Re adatom on a free-standing 1H-NbS<sub>2</sub> monolayer with a V_S2 column vacancy (top and bottom S of the same column missing) was studied in r2SCAN+rVV10 on rev-vdW-DF2 geometries (remark: not checked against measurements; noisy, as this method makes the sheet falsely magnetic), where its permeation barrier across the sheet, referenced to the landing site equals 2.31 eV. single Hf atom on free-standing monolayer 1H-MoSe<sub>2</sub> with one Se of the top layer substituted by O was studied in rev-vdW-DF2 on r2SCAN+rVV10 geometries (remark: not checked against measurements; from below, a trap on the path costs more to leave; the highest hop lies on one face, not in the crossing; leaving the opening costs more), where its through-sheet diffusion barrier from above, starting at the landing site equals 1.85 eV and its bottom-to-top penetration barrier (E<sub>b</sub>) from the as-landed adsorbed state equals 0.00 eV. Within r2SCAN+rVV10, single Sr atom on freestanding 1H-MoSe<sub>2</sub> monolayer with two adjacent Se column vacancies (four Se atoms missing) (remark: not checked against measurements; leaving the opening costs more) is found to have a permeation barrier across the sheet, referenced to the landing site of 0.94 eV. one Cl atom on free-standing graphene with a 21.8° tilt boundary of pentagons and heptagons was studied in RPBE-D3(0) on r2SCAN+rVV10 geometries (remark: r2SCAN+rVV10 missed the one such barrier measured; bonds of the sheet break open; a lower site may be missing; the atom probably desorbs more easily than it passes; partly strain, at r2SCAN+rVV10's lattice constant), where its activation energy for crossing the sheet from the site where it lands equals 8.27 eV. Within rev-vdW-DF2 on r2SCAN+rVV10 geometries, single Ca atom on free-standing ML 1T-PtS<sub>2</sub> with a top-bottom S vacancy pair at the shortest possible separation (remark: not checked against measurements; the empty opening is metastable) is found to have a permeation barrier across the sheet, referenced to the landing site of 2.31 eV. single Au adatom on a free-standing pristine 1T-PtSe<sub>2</sub> monolayer was studied in rev-vdW-DF2 on r2SCAN+rVV10 geometries (remark: not checked against measurements; may not be converged), where its permeation barrier across the sheet, referenced to the landing site equals 1.76 eV. Within rev-vdW-DF2 on r2SCAN+rVV10 geometries, one Ca atom on free-standing monolayer 1H-WS2 with O in place of one S of the upper face (remark: not checked against measurements; assumes that the spin changes freely) is found to have a through-sheet diffusion barrier from above, starting at the landing site of 7.14 eV and a bottom-to-top penetration barrier (E<sub>b</sub>) from the as-landed adsorbed state of 6.37 eV. Within rev-vdW-DF2 on r2SCAN+rVV10 geometries, free-standing monolayer 1H-MoS<sub>2</sub> at 6% biaxial tension with two S vacancies, one in each face and as close as possible, plus one adsorbed Au atom (remark: not checked against measurements; leaving the opening costs more) is found to have a permeation barrier across the sheet, referenced to the landing site of 0.25 eV.